PBEsol gives cubic Cu (Fm-3m, no. 225) (under uniaxial tension along [100], all other stress components relaxed) a true tensile stress (at 1% tensile strain) of 0.91 GPa, a true tensile stress (at 2.5% tensile strain) of 2.41 GPa, a true tensile stress (at 5% tensile strain) of 5.16 GPa and a true tensile stress (at 7.5% tensile strain) of 8.06 GPa.